## CH4* dissociation to CH3* + H* on I/Ru(0001) with 5.9 I atoms/nm², 1.02 nm² cell
RPBE//rev-vdW-DF2 results
remark: the reactant is unbound in this method, so this means little
Ea from the adsorbed reactant: 1.21 eV